MACE-MPA-0 (machine-learned potential) predicts that a neutral missing Si atom (next to 2 Ni, 4 Pt and 4 Si) in tetragonal NiPtSi$_{2}$ in P4mm, tetragonal (32-atom cell, chemical potentials of the pure elements) has a defect formation energy of 0.91 eV. DFT (PBE) predicts that the (010) surface of orthorhombic ordered WSi$_{1.5}$Ge$_{0.5}$ in Amm2, orthorhombic (9.2 Å thick film) has a surface energy of 2.05 J/m². DFT (PBE) predicts that Al substituting for Si (next to 2 Ge, 4 Ti and 3 Zr) in monoclinic GeSiTiZr in Pm, monoclinic (with 25% aluminum) has a density of states within about 0.4 eV of the Fermi level of 0.417 states/eV per atom. DFT (PBEsol) gives HfTiN2 in P4/mmm a lattice constant a of 3.097 Å and a lattice constant c of 4.363 Å. DFT (PBEsol) predicts that the (10-10) surface of wurtzite AlN in P63mc (10.8 Å film) (remark: doubtful: it includes the strain energy of another functional's geometry) has a surface energy of 2.27 J/m². DFT (PBEsol) gives cubic ordered Zn$_{0.25}$Cd$_{0.75}$S in P$\bar{4}$3m, cubic an elastic Debye temperature of 244.7 K. DFT (PBE) gives a two-dimensional structure of SSe$_{5}$Ta$_{3}$ (remark: doubtful: it includes the strain energy of another functional's geometry) an energy of mixing from TaS2 and TaSe2 as such sheets of -0.348 meV/atom. HSE06@PBE gives trigonal AlAsIn$_{2}$P$_{2}$ in P3m1, trigonal a computed band gap of 1.13 eV. PBE+D3 predicts that orthorhombic CaCdF$_{4}$ in Pmmn, orthorhombic has a computed band gap of 4.13 eV. DFT (PBEsol) predicts that NaAuF4 in I4/mcm has a computed band gap of 2.12 eV. DFT (PBE) gives a (111)-oriented slab of ordered Mg$_{0.25}$Cd$_{0.75}$ (approximately 10 Å thick, with In on the outermost Cd sites) (remark: doubtful) a density of states within about 0.2 eV of the Fermi level of 0.358 states/eV per atom. DFT (PBE) gives cubic BaPPt in P2$_{1}$3, cubic a density of states within about 0.4 eV of the Fermi level of 0.389 states/eV per atom. DFT (LDA) predicts that a neutral Nb-on-Mo antisite (site 3 of 3) in NbMo3S8 in Pmm2 (24-atom cell, from the pure elements) (remark: doubtful: it includes the strain energy of another functional's geometry) has a defect formation energy of -0.50 eV. DFT (LDA) predicts that a sheet of Ge2SSe in P21/m (2 layers) (remark: doubtful) has a hole mass (harmonic mean over directions) of 0.309 m_e. DFT (PBEsol) predicts that a two-dimensional structure of Pd$_{3}$S$_{5}$Se has a computed band gap of 1.16 eV. PET-MAD-S 1.6 (machine-learned potential) predicts that a neutral missing Cu atom in cubic AlCuGa in F$\bar{4}$3m, cubic (24-atom cell, chemical potentials of the pure elements) has a defect formation energy of 1.23 eV.